Within LAK, a (112̄0)-oriented surface of trigonal ScGaN₂ in No. 156 (thickness t = 6.7 Å) is found to have an ionization potential (IP) of 4.63 eV.